First-principles data

Ba<sub>6</sub>PtAu<sub>2</sub>Zn [R3] was studied in PBEsol, where its density of states within about 0.4 eV of the Fermi level equals 0.786 states/eV per atom. Sb substituting for Se (site 4 of 7) in K2Bi8Se13 [P-1] (1 in 26) was studied in HSE06, where its calculated widest gap near the Fermi level equals 0.661 eV and its calculated gap between filled and empty levels equals 0.000 eV. As measured, undoped K2Bi8Se13 (phase not stated) has a band gap of 0.76 eV. Germanium-site gallium (Ga<sub>Ge</sub>) (next to 4 Ni, 1 Pd and 4 Pt) in PdPtNi<sub>2</sub>Ge<sub>2</sub> [P4mm] (site fraction 1/8) was studied in r2SCAN, where its lattice constant a equals 3.611 Å, its lattice constant c equals 6.208 Å, its mean distance from the doped site to its 9 nearest neighbours equals 2.510 Å and its change in volume per atom equals -0.264 %. Within HSE06, Au substituting for Al in L12 TiAl3 [Pm-3m] (1 in 24) is found to have a density of states within about 0.4 eV of the Fermi level of 0.399 states/eV per atom. The (11-20) surface of Mg<sub>2</sub>PdAl [P6<sub>3</sub>/mmc] (t<sub>film</sub> = 10.9 Å) was studied in PBEsol, where its work function equals 4.2 eV. Within r2SCAN, a neutral hydrogen interstitial defect (H<sub>i</sub>) in Fe<sub>3</sub>Pt<sub>2</sub>Ni<sub>3</sub> [P4mm] (32-atom host supercell) is found to have a largest shift of a host atom of 0.058 Å. HfZr<sub>4</sub>Ag [P4/mmm] was studied in optB88-vdW, where its density of states within about 0.4 eV of the Fermi level equals 1.116 states/eV per atom. Within HSE06, a neutral Zn vacancy (site 4 of 7) in CdZn7S6Se2 [P3m1] (48-atom cell) (remark: doubtful: differences from other cells or methods may come from unequal k-meshes, smearings or other settings) is found to have a net spin moment of the cell of 0.000 μB and a largest spin moment on one atom of 0.000 μB. Within LDA, Y2PTe [P63/mmc] (remark: doubtful: it includes the strain energy of another functional's geometry) is found to have a formation energy of -1.7 eV/atom. Chromium-site copper (Cu<sub>Cr</sub>) in C11b Cr<sub>2</sub>Al [I4/mmm] (site fraction 1/18) was studied in r2SCAN, where its substitution energy equals 0.2 eV. Oxygen-site nitrogen (N<sub>O</sub>) (site 2 of 2) in Sc<sub>2</sub>VAlO<sub>6</sub> [R3] (4.17% N doping) was studied in r²SCAN-L, where its net spin moment of the cell equals 7 μB and its largest spin moment on one atom equals 1.763 μB. Within HSE12, gallium-site aluminum (Al<sub>Ga</sub>) in Ba<sub>2</sub>GaSn<sub>6</sub> [Fm-3m] (site fraction 1/4) is found to have a density of states within about 0.4 eV of the Fermi level of 0.419 states/eV per atom. A neutral Ge vacancy in Ti3Nb2Ge3 [P63/mcm] (32-atom cell, from the pure elements) was studied in HSE06 (remark: doubtful: it includes the strain energy of another functional's geometry), where its formation energy equals 4.0 eV. A neutral missing tellurium atom (v<sub>Te</sub>) (next to 1 Hf and 2 Nb) in a sheet of Hf<sub>2</sub>NbTe<sub>6</sub> (27-atom host supercell, chemical potentials taken from the elemental phases) was studied in HSE06 (remark: doubtful: it includes the strain energy of another functional's geometry), where its formation energy equals 1.5 eV. Within HSE06, the (11-20) surface of NaGeP [P6<sub>3</sub>mc] (t<sub>film</sub> = 3.6 Å) is found to have a calculated smallest direct gap of 1.605 eV. Within r²SCAN+SOC, Ti substituting for Ta (site 1 of 2) in Ta4AlB10 [P6/mmm] (25% Ti) is found to have a density of states within about 0.4 eV of the Fermi level of 0.203 states/eV per atom.